PBEsol gives TaNbMo2Co8 (P3m1) a mean atomic volume of 11.9 A^3/atom.